* normal Si-O bond in the near-interface region of SiO2 on Si-strained Si0.75Ge0.25(001), 0.6 Å into the Si0.75Ge0.25 from interface 1, total charge 0, reaction: Si-O + NH3 → Si-NH2 + H-O: HISS (remark: one path at one site in one model; the bonds that change differ from those named; not checked against measurements) IS energy referenced to the separated reactants, neutral site and gas-phase NH3 0.53 eV, relative energy of the transition state (zero: separated neutral site and NH3 gas molecule) 2.37 eV, E_FS − E(site⁰) − E(NH3, gas) 2.06 eV